| formula | system | functional | remark | segregation energy from the film's middle (negative if favorable) [eV per Y] |
|---|---|---|---|---|
| freestanding (-111)-oriented monoclinic ZrO2 (P21/c) thin film with a thickness of 6 cation layers | 2×1 cell, bare, 2 Y on Zr sites and 1 O vacancy per 89 Å² cell, dopants in the outermost cation layer | r2SCAN on r2SCAN+rVV10 geometries | the same calculation in r2SCAN+rVV10 missed its lab check | -1.064 |
| a free-standing (101) film of 6 cation layers cut from tetragonal (P42/nmc) Hf0.5Zr0.5O2 | indexed on a 3.6 × 3.6 × 5.2 Å cell, Hf and Zr in alternate planes, bare, doped with 1 Y for Hf and 1 interstitial H per 45 Å² cell, dopants in the second cation layer | r2SCAN+rVV10 | this method missed its lab check; the doped film is only metastable; the doped film is only metastable with the dopants in the middle | -0.496 |